Computed values

hybrid DFT (HSE06) run on ordered CdI0.5Cl2.5 in C2, No. 5 finished: vt (polycrystal) = 0.670 km/s, elastic Debye temperature θD = 64.43 K
DFT (r2SCAN) run on GaB2NP2 in P3m1, No. 156 finished: vt (polycrystal) = 5.982 km/s, elastic Debye temperature θD = 862.0 K
DFT (PBEsol) run on In2AlAs2N in Imm2, No. 44 finished: vt (polycrystal) = 2.328 km/s, elastic Debye temperature θD = 281.7 K
hybrid DFT (HSE06) run on MgSb2O6 in C2/m finished: vt (polycrystal) = 3.026 km/s, elastic Debye temperature θD = 435.9 K
DFT (PBEsol) run on GaAlS3 in Cc finished: vt (polycrystal) = 2.823 km/s, elastic Debye temperature θD = 335.0 K
PET-OMat-S (machine-learned potential) run on AgRhCo4Al6 in I4/mmm, No. 139 finished: vt (polycrystal) = 3.323 km/s, elastic Debye temperature θD = 473.8 K
PET-MAD-S 1.6 (machine-learned potential) run on Pb3SiGe4 in Pmm2 finished: vt (polycrystal) = 1.790 km/s, elastic Debye temperature θD = 193.9 K
hybrid DFT (HSE06) run on ordered MgBiS2I0.5Br0.5 in Cm, No. 8 finished: vt (polycrystal) = 2.096 km/s, elastic Debye temperature θD = 236.3 K
DFT (r2SCAN) run on ordered In0.5Al0.5Te in I4/mcm, No. 140 finished: vt (polycrystal) = 1.536 km/s, elastic Debye temperature θD = 158.9 K
DFT (PBEsol) run on LaCuPt2Zn2 in Cccm, No. 66 finished: vt (polycrystal) = 2.309 km/s, elastic Debye temperature θD = 298.6 K
DFT (PBEsol) run on Al3PAs2 in P3m1, No. 156 finished: vt (polycrystal) = 3.560 km/s, elastic Debye temperature θD = 420.7 K
DFT (PBEsol) run on Sc3Tl2InS6 in C2/m, No. 12 finished: vt (polycrystal) = 2.471 km/s, elastic Debye temperature θD = 291.6 K
PET-OMat-S+D3(BJ) (machine-learned potential) run on ordered HgTe0.25S0.75 in P-43m, No. 215 finished: vt (polycrystal) = 1.312 km/s, elastic Debye temperature θD = 145.0 K
DFT (PBEsol) run on Y4S3O4 in Amm2, No. 38 finished: vt (polycrystal) = 3.190 km/s, elastic Debye temperature θD = 417.1 K
DFT (PBEsol) run on Al2Si2O7 in C2/m finished: vt (polycrystal) = 4.823 km/s, elastic Debye temperature θD = 752.1 K
DFT (PBEsol) run on Mg2BiAsP2 in P1, No. 1 finished: vt (polycrystal) = 1.831 km/s, elastic Debye temperature θD = 211.6 K